Calculated properties

## Li2PbNb2O7 [I4/mmm]
WC results
hole effective mass m_h* harmonically averaged over directions: 1.142 m₀